Calculated properties

compound	case	theory	remark	result
homogeneous gas-phase silylation step MoOCl$_{3}$ + SiH$_{2}$Cl$_{2}$ → MoO(SiHCl$_{2}$)Cl$_{2}$ + HCl	-	PBE0-D3(BJ)//ωB97X-D3(BJ)	not checked against measurements	ΔH‡(298 K) relative to separated reactants on the doublet surface 89.8 kJ mol⁻¹
gas-phase oxidative addition of GeH4 to PtCl2(CO)2 to form PtH(GeH3)Cl2(CO)2	-	CCSD(T)//ωB97X-D3(BJ)	the same calculation in ωB97M-V missed its lab check on activation energies; its basis overbinds saddles with such heavy atoms, so the barrier is probably too low	Δ‡H at 298 K (singlet PES, referenced to separated reactants) 80.1 kJ mol⁻¹
the gas-phase protolysis Ti(CH3)Cl3 + (CH3)2NNH2 → Ti(CH3N(CH3)NH)(CH3)Cl2 + HCl	-	PW6B95-D3(BJ)//ωB97X-D3(BJ)	the same calculation in ωB97M-V missed its lab check on activation energies	Δ‡H at 298 K (singlet PES, referenced to separated reactants) 18.6 kJ mol⁻¹
gas-phase reaction BCl$_{3}$ + (CH$_{3}$)$_{3}$CNH$_{2}$ → BCl$_{2}$NHC(CH$_{3}$)$_{3}$ + HCl	-	ωB97M-V//ωB97X-D3(BJ)	this method missed its lab check on activation energies	Δ‡H at 298 K (singlet PES, referenced to separated reactants) 1.5 kJ mol⁻¹
the gas-phase ligand exchange SnCl4 + SiF4 → SnCl3F + SiClF3	-	PBE0-D3(BJ)//ωB97X-D3(BJ)	not checked against measurements	Δ‡H at 298 K (singlet PES, referenced to separated reactants) 122.7 kJ mol⁻¹
gas-phase reaction MoOCl3 + (CH3)2NNH2 → MoO(CH3N(CH3)NH)Cl2 + HCl	-	PW6B95-D3(BJ)//ωB97X-D3(BJ)	the same calculation in ωB97M-V missed its lab check on activation energies	ΔH‡(298 K) relative to separated reactants on the doublet surface -22.4 kJ mol⁻¹
gas-phase reaction Ga(C$_{2}$H$_{5}$)(OH)$_{2}$ + H$_{2}$O → Ga(OH)$_{3}$ + C$_{2}$H$_{6}$	-	PW6B95-D3(BJ)//ωB97X-D3(BJ)	the same calculation in ωB97M-V missed its lab check on activation energies	Δ‡H at 298 K (singlet PES, referenced to separated reactants) 71.3 kJ mol⁻¹
gas-phase oxidative addition MoHCp(CO)2 + H2O → MoH2Cp(OH)(CO)2	-	ωB97M-V//ωB97X-D3(BJ)	this method missed its lab check on activation energies	Δ‡H at 298 K (singlet PES, referenced to separated reactants) 29.8 kJ mol⁻¹
gas-phase reaction Mo(MeCp)(CO)(NO) + C6H5OH → MoH(OC6H5)(MeCp)(CO)(NO)	second reactant: a molecular model of a phenolic hydroxyl; surface modeled: an oxidised carbon mask, or a resist	ωB97M-V//ωB97X-D3(BJ)	not checked against measurements	Δ‡H at 298 K (singlet PES, referenced to separated reactants) -11.7 kJ mol⁻¹
the gas-phase protolysis ZrCl4 + (CH3)3CNH2 → Zr((CH3)3CNH)Cl3 + HCl	-	ωB97M-V//ωB97X-D3(BJ)	this method missed its lab check on activation energies; the saddle lies below the separated products	Δ‡H at 298 K (singlet PES, referenced to separated reactants) 50.3 kJ mol⁻¹
gas-phase protolysis SiCl(CH$_{3}$)$_{2}$(N(CH$_{3}$)$_{2}$) + HCl → SiCl$_{2}$(CH$_{3}$)(N(CH$_{3}$)$_{2}$) + CH$_{4}$	-	r2SCAN-D4//ωB97X-D3(BJ)	the same calculation in ωB97M-V missed its lab check on activation energies	Δ‡H at 298 K (singlet PES, referenced to separated reactants) 135.8 kJ mol⁻¹
RhH(CO)$_{4}$ + CF$_{3}$ → Rh(CO)$_{4}$ + CHF$_{3}$ (abstraction, gas phase)	-	PW6B95-D3(BJ)//ωB97X-D3(BJ)	the same calculation in ωB97M-V missed its lab check on activation energies	ΔH‡(298 K) relative to separated reactants on the doublet surface -4.0 kJ mol⁻¹
ligand redistribution WO$_{2}$Cl$_{2}$(g) + SiF$_{4}$(g) → WO$_{2}$ClF(g) + SiClF$_{3}$(g)	-	ωB97M-V//ωB97X-D3(BJ)	not checked against measurements	Δ‡H at 298 K (singlet PES, referenced to separated reactants) 97.3 kJ mol⁻¹
gas-phase abstraction Ni(EtCp)2 + F → Ni(cyclo[C(CHCH3)CHCHCHCH])(EtCp) + HF	-	r2SCAN-D4//ωB97X-D3(BJ)	the same calculation in ωB97M-V missed its lab check on activation energies	ΔH‡(298 K) relative to separated reactants on the doublet surface -234.8 kJ mol⁻¹
SiH$_{2}$I$_{2}$ + SiF$_{2}$ → SiHF$_{2}$SiHI$_{2}$ (insertion, gas phase)	-	CCSD(T)//ωB97X-D3(BJ)	the same calculation in ωB97M-V missed its lab check on activation energies; its basis overbinds saddles with such heavy atoms, so the barrier is probably too low	Δ‡H at 298 K (singlet PES, referenced to separated reactants) 104.8 kJ mol⁻¹
vapor-phase oxidative addition reaction between Ir(acac)(CO)$_{2}$ and HBr yielding IrH(acac)Br(CO)$_{2}$	acac: acetylacetonate	ωB97M-V//ωB97X-D3(BJ)	this method missed its lab check on activation energies	Δ‡H at 298 K (singlet PES, referenced to separated reactants) 50.5 kJ mol⁻¹
oxidative addition reaction RhCl(CO) + HF → RhHClF(CO) in the gas phase	-	r2SCAN-D4//ωB97X-D3(BJ)	the same calculation in ωB97M-V missed its lab check on activation energies	enthalpy of activation at 298 K (triplet pathway, from separated reactants) 100.5 kJ mol⁻¹